DFT results

According to r2SCAN+rVV10, P42/mnm FeF2(101) on C2/c CaAl4O7(100) has a separation work of 1.31 J m-2, a shortest interatomic distance across the interface of 1.81 Å and an interface dipole of 1.36 eV.
At the r2SCAN+rVV10 level, F-43m InP(110) on F-43m CuI(110) shows a separation work of 1.07 J m-2, a shortest interatomic distance across the interface of 2.20 Å and an interface dipole of 0.04 eV.
According to r2SCAN+rVV10 with HSE06 band edges, Ca3Ti2O7 (100) with a V2MoO8 (010) overlayer has a valence band lineup (V2MoO8 measured from Ca3Ti2O7) of 0.66 eV and a conduction band lineup (V2MoO8 measured from Ca3Ti2O7) of -1.42 eV.
At the r2SCAN+rVV10 with HSE06 band edges level, A15 W (100)/hexagonal BN (0001) (remark: this method failed a lab check: a barrier's change between two metals on one substrate) shows an electron Schottky barrier of 2.06 eV and a hole Schottky barrier of 3.45 eV.
At the r2SCAN+rVV10 level, Y2GeO5 (10-1) on a KBr (100) substrate shows a separation work of 0.73 J m-2, a shortest interatomic distance across the interface of 2.55 Å and an interface dipole of 1.26 eV.
At the r2SCAN+rVV10 with HSE06 band edges level, P4mm BaTiO3(110) on Pnma Sr2Sn(001) shows a valence band lineup (BaTiO3 measured from Sr2Sn) of -3.70 eV and a conduction band lineup (BaTiO3 measured from Sr2Sn) of -0.95 eV.
According to r2SCAN with HSE06 band edges, TiFe on top of 4H-SiC (000-1) (remark: this method failed its lab check) has an electron Schottky barrier of 1.79 eV and a hole Schottky barrier of 1.35 eV.
According to r²SCAN, RhSb on top of GaN (0001) has an interface energy per unit area of 2.11 J m-2.
According to r2SCAN with HSE06 band edges, YH2 on SiGe(001) (remark: this method failed its lab check) has an electron Schottky barrier of 0.25 eV and a hole Schottky barrier of 0.78 eV.
At the r2SCAN+rVV10 with HSE06 band edges level, Cmcm ZrSi2(021) on Pnma BaCu2Se2(101) (remark: this method failed a lab check: a barrier's change between two metals on one substrate) shows an electron Schottky barrier of 0.87 eV and a hole Schottky barrier of 0.82 eV.
At the r2SCAN+rVV10 level, MgTe (11-20) on a zinc-blende BN (110) substrate shows a separation work of 0.25 J m-2, a shortest interatomic distance across the interface of 2.28 Å and an interface dipole of 0.18 eV.
According to r2SCAN+rVV10, Cmcm CaPtO3(001) on F-43m BP(100) has a shortest interatomic distance across the interface of 1.30 Å.
According to r2SCAN+rVV10, P-4m2 InGaP2(112) [zincblende (110)] on P-4m2 AlInP2(112) [zincblende (110)], fit 2 (remark: not checked against measurements) has a valence band lineup (InGaP2 measured from AlInP2) of 0.26 eV and a conduction band lineup (InGaP2 measured from AlInP2) of -0.17 eV.
According to r2SCAN+rVV10, Ba (110) on an In2O3 (01−12) (corundum structure) substrate has an interfacial separation of 0.37 Å.
According to HSE06 with r2SCAN's spin-orbit shift, a PtTeS/ZrS2 heterobilayer has a calculated Eg(ZrS2) of 1.981 eV and a calculated Eg(PtTeS) of 1.230 eV.
At the r²SCAN level, interstitial chlorine at the interface of GeO2 grown on (001)-oriented germanium (1.55×10¹⁴/cm²) (remark: another sort of site lies lower; a nearly equal site gives another shift; includes band bending; an idealized interface; this method failed its lab check) shows a dopant-induced potential step at the GeO2/Ge interface (positive when GeO2 bands rise relative to Ge) of 0.37 eV.